Simulation summary

According to r2SCAN+D3(BJ)-ATM, monoclinic Li<sub>2</sub>RbCs<sub>3</sub>P<sub>2</sub> (Pm, no. 6) (under uniaxial strain of +3% in the [100] direction) has a mean electronic relative permittivity of 5.450 and a long-wavelength refractive index (mean over directions) of 2.335.
At the DFT (LDA) level, PbSr3S4 (P4/mmm) (remark: doubtful) shows a mean electronic relative permittivity of 7.383 and a long-wavelength refractive index (mean over directions) of 2.717.
According to r2SCAN+D3(BJ)-ATM, scheelite-type VScO<sub>4</sub> (I4<sub>1</sub>/a, no. 88) ((110) in-plane biaxial strain of +2%) has a mean electronic relative permittivity of 5.505 and a long-wavelength refractive index (mean over directions) of 2.346.
According to DFT-r2SCAN, orthorhombic KPS<sub>3</sub> (Immm, no. 71) has a mean electronic relative permittivity of 3.774 and a long-wavelength refractive index (mean over directions) of 1.943.
At the DFT-PBEsol level, RbTlPdF3Br (Pm) (+2% biaxial strain in the (001) plane) shows a mean electronic relative permittivity of 3.333 and a long-wavelength refractive index (mean over directions) of 1.826.
According to DFT-r2SCAN, tetragonal GaIn<sub>2</sub>YN<sub>4</sub> (P-42m, no. 111) (in the YScIn<sub>2</sub>N<sub>4</sub> lattice) (remark: doubtful: two programs disagree under PBEsol) has a mean electronic relative permittivity of 7.175 and a long-wavelength refractive index (mean over directions) of 2.679.
According to DFT-PBEsol, monoclinic RhBa<sub>4</sub>AsBrCl (P2/m, no. 10) (remark: doubtful) has a mean electronic relative permittivity of 7.391 and a long-wavelength refractive index (mean over directions) of 2.719.
According to DFT-PBEsol, orthorhombic ZnHgMg<sub>2</sub>Te<sub>2</sub>Se<sub>2</sub> (Pmm2, no. 25) (remark: doubtful) has a mean electronic relative permittivity of 7.955 and a long-wavelength refractive index (mean over directions) of 2.821.